With r2SCAN, we obtain for the 17 O atoms (those within 4 Å of the defect) at an O vacancy holding one H (charge -1; as H on metal; the missing O was bonded to 2 Ga and 1 Zn; nearest metals Zn at 1.6 Å, Ga at 1.8 Å, Ga at 1.9 Å, Zn at 3.2 Å and In at 3.3 Å) in amorphous InGaZnO4 (remark: not checked against measurements; a learned potential made the glass; it may ionize in a larger cell; metals trap two of the electrons, and in HSE06 such forms are almost never as stable as charge +1; without the cell's charged background, about 0.2 eV higher per unit of positive charge) a mean initial-state O 1s binding-energy shift (relative to the same atoms without the defect) of -0.05 eV.